Simulation summary

## Mn2YLaO6 (Pmc2_1, orthorhombic)
r2SCAN+U results
magnetization M: 0.80 Bohr magnetons per atom

## Co3Mg4Ca4H19 (R3m, rhombohedral)
DFT (r2SCAN) results
magnetization M: 0.00 Bohr magnetons per atom

## ZnLaNS (Cmc2_1, orthorhombic)
r2SCAN+rVV10 results
magnetization M: 0.00 Bohr magnetons per atom

## Nb2HgCTe2 (P-3m1, trigonal)
DFT (r2SCAN) results
magnetization M: 0.00 Bohr magnetons per atom

## Mn2MgCl6 (Pnnm, orthorhombic)
r2SCAN+U+rVV10 results
magnetization M: 0.00 Bohr magnetons per atom

## ScSnS2Br (Pnma)
DFT (PBE) results
magnetization M: 0.00 Bohr magnetons per atom

## NSOF5 (P-1)
r2SCAN+D4 results
magnetization M: 0.00 Bohr magnetons per atom

## EuAsCl (Pnma, orthorhombic)
DFT (PBE) results
magnetization M: 0.00 Bohr magnetons per atom

## FeLa2LiO6 (R-3, rhombohedral)
r2SCAN+rVV10 results
magnetization M: 0.00 Bohr magnetons per atom

## FeLaO3 (R-3, rhombohedral)
r2SCAN+U results
magnetization M: 0.00 Bohr magnetons per atom
observed: FeLaO3 (orthorhombic perovskite, Pnma): saturation moment per atom = 0.0088 μB (single crystal, in a saturating field, weak ferromagnetic moment of canted antiferromagnet)

## Ga2Ni2La (I4/mmm, tetragonal)
DFT (r2SCAN) results
magnetization M: 0.00 Bohr magnetons per atom

## FeMnBi2O6 (Cm, monoclinic)
r2SCAN+rVV10 results
magnetization M: 0.10 Bohr magnetons per atom